Within r²SCAN, an O atom (bonded to 3 Ga at 1.84 to 2.26 Å) in amorphous form of Ga$_2$O$_3$ (quenched structure 4, no defects) (remark: such values missed their lab check; a learned potential made the glass; the sign means little, as η is near 1) is found to have an electric quadrupole coupling constant C_Q of the O-17 nucleus of -4.57 MHz and a quadrupole asymmetry parameter η of 0.96.
Within HSE06 on r2SCAN geometries, an O atom (bonded to 2 In and 1 Ga at 1.86 to 2.09 Å) in underdense amorphous InGaZnO$_4$ of density 4.75 g/cm³ (quenched structure 2, no defects) (remark: such values missed their lab check; a learned potential made the glass) is found to have an electric quadrupole coupling constant C_Q of the O-17 nucleus of 4.54 MHz.
An O atom (bonded to 4 In; 2.97 Å from the defect) at interstitial H (charge +1; as a hydroxyl; nearest metals Zn at 2.5 Å, In at 2.6 Å, Ga at 2.6 Å, In at 3.3 Å and Ga at 3.4 Å) in amorphous oxide with a metal composition of In:Ga:Zn = 4:2:3 was studied in HSE06 on r2SCAN geometries (remark: such values missed their lab check; a learned potential made the glass; includes a lasting rearrangement of the glass), where its electric quadrupole coupling constant C_Q of the O-17 nucleus equals 2.62 MHz.
Within r²SCAN, an O atom (bonded to 1 In and 2 Ga; to 2 In and 2 Ga without the defect; 1.95 Å from the defect) at an O vacancy (charge +2; the missing O was bonded to 1 In and 2 Ga; nearest metals Ga at 2.0 Å, In at 2.1 Å, Ga at 2.3 Å, Zn at 2.7 Å and In at 3.4 Å) in amorphous oxide with a metal composition of In:Ga:Zn = 3:1:1 (remark: such values missed their lab check; a learned potential made the glass) is found to have an electric quadrupole coupling constant C_Q of the O-17 nucleus of 5.35 MHz and a quadrupole asymmetry parameter η of 0.33.